Computed values

formula; symmetry; functional; result
AgZn₂F₅; Cmcm, No. 63; PET-MAD-S 1.6 (machine-learned potential); "GH 20.03 GPa; aggregate Young's modulus Y (VRH) 54.78 GPa; highest Γ-point phonon frequency of the simulation cell 478.1 cm-1; Hill-averaged Poisson ratio 0.367; polycrystalline longitudinal sound velocity 4.207 km/s; transverse sound velocity vt of the polycrystalline aggregate 1.927 km/s"
Ir₄Sb₄SeS₃; R3, No. 146; PET-OMAD-S (machine-learned potential); "GH 85.91 GPa; aggregate Young's modulus Y (VRH) 215.0 GPa; highest Γ-point phonon frequency of the simulation cell 348.1 cm-1; formation energy referenced to the P213 phases of IrSbSe and IrSbS 7.907 meV/atom; Hill-averaged Poisson ratio 0.252; polycrystalline longitudinal sound velocity 4.932 km/s"
ScHfRhCo; F-43m; MACE-MPA-0 (machine-learned potential); "GH 50.11 GPa; aggregate Young's modulus Y (VRH) 135.0 GPa; elastic modulus C11 214.0 GPa; elastic modulus C12 113.6 GPa; elastic modulus C44 50.05 GPa; Hill-averaged Poisson ratio 0.347"
Al2NP; Cm; MACE-MPA-0+D3(BJ) (machine-learned potential); "GH 56.90 GPa; aggregate Young's modulus Y (VRH) 149.5 GPa; Hill-averaged Poisson ratio 0.314; empirical-model Hv 8.592 GPa; polycrystalline longitudinal sound velocity 8.595 km/s; transverse sound velocity vt of the polycrystalline aggregate 4.475 km/s"